Computed values

1. gas-phase reaction Ru(C6H6) + C6H5OH → RuH(OC6H5)(C6H6), second reactant: a molecular model of a phenolic hydroxyl; surface modeled: an oxidised carbon mask, or a resist: ωB97X-D3(BJ) (remark: the new group bends back onto the metal, which a surface may not allow) H-O Mayer bond order (broken bond, in the product) 0.00, Ru-O Mayer bond order (new bond in the product) 0.55